First-principles data

1. monoclinic HfO2 [P21/c], W on Hf's site next to interstitial H, charge 0, spin 1/2, about C1 symmetry, nucleus: O with 2 Hf at 2.04 to 2.14 Å, 1 W at 2.06 Å and 1 H at 2.07 Å, 2.06 Å from the atom with the most spin: DFT-HSE06 principal ¹⁷O hyperfine value (smallest in size) 6.61 MHz, principal ¹⁷O hyperfine value (middle in size) -8.69 MHz, principal ¹⁷O hyperfine value (largest in size) 9.61 MHz, core-polarization part of the isotropic ¹⁷O hyperfine coupling 2.31 MHz
2. monoclinic zirconium oxide, Sc substituting for Zr, charge 0, spin 1/2, about C1 symmetry, nucleus: O with 2 Zr at 2.02 to 2.05 Å and 1 Sc at 2.15 Å, 2.74 Å from the atom with the most spin: DFT-HSE06 (remark: a lower, rearranged state exists) principal ¹⁷O hyperfine value (smallest in size) 1.02 MHz, principal ¹⁷O hyperfine value (middle in size) 1.28 MHz, principal ¹⁷O hyperfine value (largest in size) -14.0 MHz, core-polarization part of the isotropic ¹⁷O hyperfine coupling 4.11 MHz
3. MgO (magnesia), Fe substituting for Mg, charge +2, spin 2, about D4h symmetry, nucleus: O with 1 Fe at 1.90 Å and 5 Mg at 2.14 to 2.39 Å, 1.9 Å from the atom with the most spin, mean of 4 alike: DFT-HSE06 principal ¹⁷O hyperfine value (smallest in size) 0.47 MHz, principal ¹⁷O hyperfine value (middle in size) -7.47 MHz, principal ¹⁷O hyperfine value (largest in size) -8.75 MHz, core-polarization part of the isotropic ¹⁷O hyperfine coupling 0.40 MHz
4. wurtzite ZnO [P63mc], Ag on Zn's site next to interstitial H, charge +1, spin 1/2, about Cs symmetry, nucleus: O with 3 Zn at 2.01 Å and 1 Ag at 2.17 Å, 2.17 Å from the atom with the most spin: DFT-HSE06 (remark: sensitive to the k-mesh) principal ¹⁷O hyperfine value (smallest in size) -16.1 MHz, principal ¹⁷O hyperfine value (middle in size) -16.3 MHz, principal ¹⁷O hyperfine value (largest in size) -135 MHz, core-polarization part of the isotropic ¹⁷O hyperfine coupling 34.2 MHz